harmonic transition-state theory on RPBE//rev-vdW-DF2 predicts that the surface reaction SiClI2(ads) → SiClI(ads) + I(ads) on C49-TiSi2(021) with Si termination (lattice parameters a < c < b) (remark: the barrier may be far too high, as the path may not begin at the reactant's lowest pose) has a log10 of the site-normalized backward rate constant in s⁻¹ at unit coverages, 300 °C of 3.2. harmonic transition-state theory on optB88-vdW//rev-vdW-DF2 predicts that the reaction OH* → H* + O* on Si-terminated tetragonal MoSi2(112) precovered with 14.5 O per nm² (slab cell with a surface area of 1.24 nm²) (remark: the same calculation in rev-vdW-DF2 missed its lab check on clean surfaces' barriers; the surface itself rearranges; the layer has a lower arrangement that the search missed; counts from the reactant's rearranged layer; the top may be too high, as its layer is in a higher form than the reactant's; may include a further rebuilding of the surface) has a log10 of the site-normalized backward rate constant in s⁻¹ at unit coverages, 300 °C of -1.4. harmonic transition-state theory on r2SCAN+rVV10//rev-vdW-DF2 predicts that the reaction MoH2Cp2* + O* → MoH2(cyclo[CCHCHCHCH])(Cp)* + OH* on Mo(110) (remark: the same calculation in rev-vdW-DF2 missed its lab check on barriers) has a log10 of the site-normalized backward rate constant in s⁻¹ at unit coverages, 300 °C of -0.1. harmonic transition-state theory on RPBE//rev-vdW-DF2 predicts that the reaction Cu(CH3)* → Cu* + CH3* on Al-terminated θ-CuAl2(001) (remark: the surface itself rearranges; the saddle has no imaginary mode on a rigid slab) has a log10 of the site-normalized backward rate constant in s⁻¹ at unit coverages, 300 °C of 7.5. harmonic transition-state theory on RPBE//rev-vdW-DF2 gives *SiH3Cl → *SiH3 + *Cl on CoSi2(111) (Si-terminated) a log10 of the site-normalized backward rate constant in s⁻¹ at unit coverages, 300 °C of 0.4 and a log10 of the reaction probability per gas-surface collision at 300 °C of -13.2. harmonic transition-state theory on optB88-vdW//rev-vdW-DF2 gives the reaction BHOH* → BOH* + H* on Ru(0001) (remark: the same calculation in rev-vdW-DF2 missed its lab check on barriers) a log10 of the site-normalized backward rate constant in s⁻¹ at unit coverages, 300 °C of 10.9. harmonic transition-state theory on RPBE//rev-vdW-DF2 gives the reaction Al(acac)(CH3)* → Al(acac)* + CH3* on Al/Co-terminated CoAl(110) (acac: acetylacetonate) a log10 of the site-normalized backward rate constant in s⁻¹ at unit coverages, 300 °C of 5.1. harmonic transition-state theory on RPBE//rev-vdW-DF2 predicts that the dissociation step *Al(CH3)3F → *Al(CH3)2F + *CH3 on the (111) facet of Rh (remark: the path may not begin at the reactant's pose; DFT didn't follow the whole path) has a log10 of the site-normalized backward rate constant in s⁻¹ at unit coverages, 300 °C of 1.7. harmonic transition-state theory on optB88-vdW//rev-vdW-DF2 gives the surface step NH3* + Cl* → NH2* + HCl* on γ-TiAl(110) terminated by Al (remark: the same calculation in rev-vdW-DF2 missed its lab check on barriers) a log10 of the site-normalized backward rate constant in s⁻¹ at unit coverages, 300 °C of 8.0. harmonic transition-state theory on RPBE//rev-vdW-DF2 predicts that the reaction SiHI3* → SiHI2* + I* on Si-terminated NbSi2(10-12) (remark: the barrier may be too low, as DFT didn't follow the whole path) has a log10 of the site-normalized backward rate constant in s⁻¹ at unit coverages, 300 °C of 3.8 and a log10 of the reaction probability per gas-surface collision at 300 °C of -5.7. harmonic transition-state theory on rev-vdW-DF2 predicts that *SiF3I → *SiF3 + *I on TaSi2(10-12) (Si-terminated) (remark: this method missed its lab check on barriers; the surface itself rearranges) has a log10 of the site-normalized backward rate constant in s⁻¹ at unit coverages, 300 °C of -1.0. harmonic transition-state theory on RPBE//rev-vdW-DF2 gives the surface reaction C2H6_ads → C2H5_ads + H_ads on single-crystal Ir(211) a log10 of the site-normalized backward rate constant in s⁻¹ at unit coverages, 300 °C of 4.8 and a log10 of the reaction probability per gas-surface collision at 300 °C of -6.2. harmonic transition-state theory on RPBE//rev-vdW-DF2 predicts that the reaction of adsorbed Mo(NH2)Br with adsorbed H to produce adsorbed Mo(NH2) and HBr on the Mo/N-terminated (001) surface of β-Mo2N (remark: the saddle is only one stage's, and another may be higher; DFT didn't follow the whole path) has a log10 of the site-normalized backward rate constant in s⁻¹ at unit coverages, 300 °C of 13.1.